Simulation summary

As substituting for Al in alpha-Al₂O₃ in #167 (charge -1, spin 1/2, about C3 symmetry, nucleus: Al with 6 O at 1.79 to 1.99 Å, 3.94 Å from the atom with the most spin, mean of 3 alike) was studied in r2SCAN on HSE06 geometries (remark: the isotropic part lacks core polarization), where its ²⁷Al isotropic hyperfine coupling constant equals 1.94 MHz and its ²⁷Al anisotropic hyperfine constant b (A∥ = a + 2b) equals 0.40 MHz.

Within PBEsol on HSE06 geometries, a N vacancy defect in wurtzite AlN (charge -2, spin 1/2, about Cs symmetry, nucleus: Al with 4 N at 1.86 to 1.90 Å, 5.24 Å from the atom with the most spin, mean of 2 alike) (remark: the isotropic part lacks core polarization) is found to have a ²⁷Al isotropic hyperfine coupling constant of 33.0 MHz and a ²⁷Al anisotropic hyperfine constant b (A∥ = a + 2b) of 1.76 MHz.